Crystal, Space group, Functional, Remark, ΔE_mix vs. R-3c LaAlO3 and R-3c YAlO3 [meV/atom]
LaYAl2O6, "R32, rhombohedral", SevenNet-0 (machine-learned potential), doubtful: the cell and its end members may not have kept one structure, 11.87